Computed values

AMSET, without screening, in r2SCAN with spin-orbit coupling gives HfPbS3 (space group Pnma, no. 62) (temperature: 300, carriers: holes, doping: 19) an AMSET hole drift mobility at T = 300 K of 14 cm²/Vs, an AMSET-predicted Seebeck coefficient α at nh = 10¹⁹ cm⁻³ and T = 300 K of 309 uV/K and a p-type PF_max (AMSET, 300 K) of 4.0 μW/(cm K²).
r²SCAN gives WErC2 (space group Pnma, no. 62) a G of 129 GPa and an elastic modulus of 324 GPa.
r2SCAN+rVV10 gives the (01-11) surface of NdPa2O6 (space group P-3m1) a surface energy σ of 1.15 J m-2.
r²SCAN predicts that a Pt6Ca2As3(11-20) slab (space group P-62m, no. 189) has a surface energy σ of 1.06 J m-2.
r2SCAN+rVV10 gives AlZn2AgTe4 (space group I-42m, no. 121) a highest principal lattice thermal conductivity (LTC) at 300 K from an r2SCAN phonon BTE calculation of 4.67 W/(m·K).
r²SCAN gives TaZn2N3 (space group Cmc21, no. 36) (temperature: 900, carriers: electrons, doping: 19) a second-best-axis μn at 900 K computed with AMSET of 4 cm²/Vs, a POP share of the total electron scattering rate at 900 K (pure crystal) of 98 %, an inverse electron lifetime due to polar phonons in the impurity-free crystal at 900 K of 276.0 per ps, a μn from AMSET at 900 K and 10¹⁹ electrons/cm³ of 6 cm²/Vs, an electrical conductivity at an electron concentration of 10¹⁹ cm⁻³ and 900 K (AMSET) of 9 S/cm and a peak n-type thermoelectric power factor S²σ at 900 K along the most favorable axis, from AMSET of 17.2 μW/(cm K²).
r2SCAN+rVV10 gives Nd4OS4Cl2 (space group Cmc21) a bulk modulus B of 77 GPa.
r²SCAN predicts that a Co2Fe3(0001) slab (space group R-3m, no. 166) has a surface energy σ of 2.62 J m-2.
r2SCAN+rVV10 predicts that Ca5Au3 (space group I4/mcm) has a total magnetic moment per atom of 0.00 μB per atom.
r²SCAN predicts that the (131) surface of Sc3Ge7 (space group Cmmm) has a workfunction of 4.01 eV.
DD-r2SCANH with spin-orbit coupling predicts that ZnMgS2 (space group Pna21, no. 33) has a theoretical bandgap energy of 4.93 eV.
r²SCAN gives Pd12Mn3Ta (space group I4/mmm, no. 139) a theoretical bandgap energy of 0.00 eV.
r²SCAN predicts that AlY2Si2 (space group Immm, no. 71) has a vF (rms) of 5.20 10⁵ m/s.
r²SCAN predicts that a ScZn2SbO6(2-1-16) slab (space group R3, no. 146) (remark: may be polar) has a surface energy σ of 1.51 J m-2.
r2SCAN+rVV10 predicts that a Sc5Te3(10-11) slab (space group P63/mcm, no. 193) has a workfunction of 3.15 eV.
r2SCAN+rVV10 gives an Al2CaO4(101) slab (space group P21/m, no. 11) a surface energy σ of 1.39 J m-2.